Computed values

formula, symmetry, system, method, remark, result
L12 Ni₃Pd, Pm3̄m, -, WC, doubtful, mean Fermi velocity 2.356 10⁵ m/s
hexagonal GeCu, P6₃/mmc, -, vdW-DF3-opt2, doubtful, mean Fermi velocity 10.17 10⁵ m/s
tetragonal CdNbNi₂, P4/mmm, lattice fixed to that of CdNbPt₂, WC, doubtful, mean Fermi velocity 3.576 10⁵ m/s
tetragonal Ba₂AuCu, P4/mmm, -, HSE06, doubtful, mean Fermi velocity 4.906 10⁵ m/s
tetragonal CaLa₂Ru, P4/mmm, -, LDA, doubtful, mean Fermi velocity 2.404 10⁵ m/s
Nb2MoZn, P4/mmm, -0.75% uniaxial strain along [110], PBEsol+SOC, doubtful, mean Fermi velocity 3.969 10⁵ m/s
tetragonal AgIn, P4/nmm, -, WC, doubtful, mean Fermi velocity 10.36 10⁵ m/s
Au2PdIn, I-4m2, -, BLYP, doubtful, mean Fermi velocity 8.835 10⁵ m/s
cubic RuPtGa₂, Fm3̄m, -, HSE06, doubtful, mean Fermi velocity 5.277 10⁵ m/s
Sc2RuNi, P4/mmm, -, r²SCAN, doubtful, mean Fermi velocity 4.066 10⁵ m/s
tetragonal SrScAg₂, P4/mmm, -, MS-B86bl, -, mean Fermi velocity 4.115 10⁵ m/s
L12 Pt₃Ag, Pm3̄m, -0.8% strain applied along the [001] axis, rVV10, -, "mean Fermi velocity 3.958 10⁵ m/s; energy relative to the unstrained cell 0.328 meV/atom; uniaxial stress, positive in tension -0.752 GPa"